Computed values

cubic NF3 [No. 203], (531) slab by r2SCAN+rVV10 (remark: perhaps lowered by a distortion) => surface energy per unit area 0.04 J/m2
tetragonal ErCo2B2C [No. 139] by DFT (r2SCAN) => shear modulus μ 88 GPa, Young's modulus E 228 GPa
monoclinic La3Cu3BiSb3 [No. 5] by strained cells' stresses (r2SCAN) => longitudinal elastic constant supplied to AMSET 136 GPa
rhombohedral SrHg3Ti4O12 [No. 148] by DFT (r2SCAN) => average volume per atom 11.6 Å³/atom
tetragonal Nd7Cu8O16 [No. 139] by r2SCAN, from the optical spectrum => plasma frequency of the Drude term 2.56 eV
monoclinic In3SbTe3 [No. 8], temperature: 300 by Boltzmann equation in r2SCAN+rVV10 => average lattice thermal conductivity at 300 K from the Boltzmann transport equation with r2SCAN 1.69 W m⁻¹ K⁻¹, κ_lat along the lowest-conductivity axis (T = 300 K, BTE, r²SCAN) 1.12 W m⁻¹ K⁻¹, lattice thermal conductivity anisotropy ratio κ_max/κ_min at 300 K (BTE, r2SCAN) 2.32, r2SCAN BTE mode-averaged phonon linewidth normalized by frequency at 300 K 1.88 %, ratio of coherence conductivity κ_c to total lattice thermal conductivity κ_L at 300 K (BTE with the r2SCAN functional) 2.89 %
KN3H [P1] by hybrid DFT (HSE06) => static dielectric constant κ 5.0
ZnTiO3 [R-3], temperature: 300 by Boltzmann equation in PET-MAD, on a structure that the potential relaxed and DFT didn't => off-diagonal share of the lattice thermal conductivity at 300 K in an MLIP-based BTE calculation 9.94 %, relative contribution of four-phonon processes to the scattering of heat-carrying modes at 300 K, from the Boltzmann transport equation with a machine-learned potential 13.4 %, thermal-conductivity-weighted median phonon mean free path at 300 K from the BTE with a machine-learning interatomic potential 26.7 nm, a-axis lattice thermal conductivity at 300 K (BTE, machine-learned potential) 5.99 W m⁻¹ K⁻¹, κ_ph,b (300 K, MLIP + BTE) 5.99 W m⁻¹ K⁻¹, lattice thermal conductivity along [001] at 300 K obtained by solving the BTE with MLIP force constants 5.42 W m⁻¹ K⁻¹
Sc7Ti4N12 [C2/m] by DFT (r2SCAN) => ΔH_f -1.98 eV per atom
rhombohedral CaBiO3 [No. 146], wavelength: 430, thickness: 400, diameter: 20, bias: 0.8, gap: HSE06, bands: semilocal by HSE06, with r2SCAN's spin-orbit correction => calculated photodiode E_g 1.69 eV
stannite Cu2ZnSiTe4 [I-42m], temperature: 600, bands: hse06, carriers: holes, doping: 19 by AMSET without the carriers' screening of phonons (r2SCAN's bands fitted to HSE06's, with spin-orbit coupling) => AMSET-calculated hole mobility μ_h at 600 K 116 cm²/(V s), hole drift mobility along the second-best axis at T = 600 K from AMSET 112 cm²/(V s), relative contribution of polar optical phonons to hole scattering in the pure crystal at 600 K 90 %, inverse hole lifetime due to polar phonons in the impurity-free crystal at 600 K 30.3 per ps, hole mobility at p = 10¹⁹ cm⁻³ and 600 K (AMSET) 83 cm²/(V s), AMSET electrical conductivity at 600 K for a hole concentration of 10¹⁹ cm⁻³ 133 S/cm
chalcopyrite BeGeN2 by DFT (r2SCAN) => magnetic moment 0.00 μB/atom
orthorhombic ordered Hf2BeGe0.5Si0.5Te [No. 25] by r2SCAN+rVV10 => average volume per atom 17.9 Å³/atom
monoclinic Ga2Al5 [No. 12] by DFT (r2SCAN) => ρ 3.98 g/cm3, ΔE vs. competing phases 50 meV/atom, E_coh per atom 3.33 eV per atom, DOS at the Fermi level 0.38 per eV per atom
triclinic TaV2O6 [No. 1] by r2SCAN+U => ΔH_f -2.71 eV per atom
RuAsSe [P-1], (010) surface by r2SCAN+rVV10 => surface energy per unit area 1.49 J/m2